DFT results

When MgIn2SiN4 (I-42m) is calculated with r²SCAN+D3(BJ)-ATM, the mean atomic volume is 12.8 Å³ per atom. When Ir3Ru3V2 (P-6m2) is calculated with r²SCAN+SOC, the mean atomic volume is 13.6 Å³ per atom. When ordered GaAs0.4Sb0.6 (R3m) is calculated with PBEsol, the mean atomic volume is 26.2 Å³ per atom. When AlAu (P6/mmm) is calculated with HSE06, the mean atomic volume is 19.3 Å³ per atom. When ordered Sn0.125Si0.875 (Pmm2) (pressurized to 1 GPa) is calculated with GFN1-xTB (tight binding), the mean atomic volume is 22.7 Å³ per atom. We ran PET-OMAD-S (machine-learned potential) on AsKMg (P4/nmm) and found that its mean atomic volume is 26.3 Å³ per atom. We ran PBEsol on C3Si2Ti (P3m1) and found that its mean atomic volume is 11.2 Å³ per atom. When Cd2OS (P3m1) is calculated with PBEsol, the mean atomic volume is 20.1 Å³ per atom.